When orthorhombic Cr1 Fe5 Ir6 (Immm) is calculated with r²SCAN, the mean Bader effective charge Q<sub>B</sub> of Cr is 1.06 e, the mean Bader effective charge Q<sub>B</sub> of Fe is 0.77 e and the mean Bader effective charge Q<sub>B</sub> of Ir is -0.82 e.
When triclinic K3 Np2 O7 (P-1) is calculated with r2SCAN+U, the mean Bader effective charge Q<sub>B</sub> of K is 0.86 e, the mean Bader effective charge Q<sub>B</sub> of Np is 2.75 e and the mean Bader effective charge Q<sub>B</sub> of O is -1.15 e.
When orthorhombic Ga1 Ho3 O6 (Cmc2<sub>1</sub>) is calculated with r²SCAN, the mean Bader effective charge Q<sub>B</sub> of Ho is 2.19 e, the mean Bader effective charge Q<sub>B</sub> of Ga is 1.85 e and the mean Bader effective charge Q<sub>B</sub> of O is -1.40 e.
We ran r2SCAN+rVV10 on triclinic Ac1 Br8 Rb1 Sn2 (P-1) and found that its mean Bader effective charge Q<sub>B</sub> of Rb is 0.85 e, its mean Bader effective charge Q<sub>B</sub> of Ac is 2.18 e, its mean Bader effective charge Q<sub>B</sub> of Sn is 1.21 e and its mean Bader effective charge Q<sub>B</sub> of Br is -0.68 e.
When orthorhombic C1 Hf3 Si1 (Cmcm) is calculated with r²SCAN, the mean Bader effective charge Q<sub>B</sub> of Hf is 1.40 e, the mean Bader effective charge Q<sub>B</sub> of Si is -1.93 e and the mean Bader effective charge Q<sub>B</sub> of C is -2.26 e.
We ran r2SCAN+U on triclinic Fe2 Li5 Mn3 O10 (P-1) and found that its mean Bader effective charge Q<sub>B</sub> of Li is 0.90 e, its mean Bader effective charge Q<sub>B</sub> of Mn is 1.79 e, its mean Bader effective charge Q<sub>B</sub> of Fe is 1.86 e and its mean Bader effective charge Q<sub>B</sub> of O is -1.36 e.
We ran r2SCAN+U on monoclinic K1 O8 P2 Pu1 (C2/m) and found that its mean Bader effective charge Q<sub>B</sub> of K is 0.92 e, its mean Bader effective charge Q<sub>B</sub> of Pu is 2.80 e, its mean Bader effective charge Q<sub>B</sub> of P is 3.86 e and its mean Bader effective charge Q<sub>B</sub> of O is -1.43 e.
We ran r2SCAN+rVV10 on Y4SbPTe2 (P2/m) and found that its mean Bader effective charge Q<sub>B</sub> of Y is 1.72 e, its mean Bader effective charge Q<sub>B</sub> of Sb is -1.86 e, its mean Bader effective charge Q<sub>B</sub> of P is -2.12 e and its mean Bader effective charge Q<sub>B</sub> of Te is -1.45 e.
We ran r²SCAN on Zr4Co3Ru (Pmmm) and found that its mean Bader effective charge Q<sub>B</sub> of Zr is 1.40 e, its mean Bader effective charge Q<sub>B</sub> of Co is -1.27 e and its mean Bader effective charge Q<sub>B</sub> of Ru is -1.78 e.
When monoclinic Am1 Ba2 O6 Pt1 (C2/m) is calculated with r²SCAN, the mean Bader effective charge Q<sub>B</sub> of Ba is 1.59 e, the mean Bader effective charge Q<sub>B</sub> of Pt is 1.63 e, the mean Bader effective charge Q<sub>B</sub> of Am is 2.28 e and the mean Bader effective charge Q<sub>B</sub> of O is -1.18 e.
We ran r2SCAN+rVV10 on orthorhombic La1 Na1 Te3 Zn1 (Cmcm) and found that its mean Bader effective charge Q<sub>B</sub> of Na is 0.87 e, its mean Bader effective charge Q<sub>B</sub> of La is 1.73 e, its mean Bader effective charge Q<sub>B</sub> of Zn is 0.48 e and its mean Bader effective charge Q<sub>B</sub> of Te is -1.03 e.
We ran r²SCAN on tetragonal Al1 Hf2 (I4/mcm) and found that its mean Bader effective charge Q<sub>B</sub> of Hf is 0.66 e and its mean Bader effective charge Q<sub>B</sub> of Al is -1.32 e.